DFT results

- low-density non-crystalline InGaZnO4 (mass density 5.24 g/cm³), In atom (bonded to 6 O; 3.52 Å from the defect) at an O vacancy (charge 0; the missing O was bonded to 1 In, 1 Ga and 1 Zn; nearest metals Ga at 1.4 Å, Zn at 1.8 Å, In at 2.2 Å, Zn at 3.0 Å and In at 3.5 Å): HSE06 on r2SCAN geometries (remark: such values missed their lab check, which had only other elements; a learned potential made the glass; the sign means little, as η is near 1) quadrupole coupling C_Q of ¹¹⁵In 196 MHz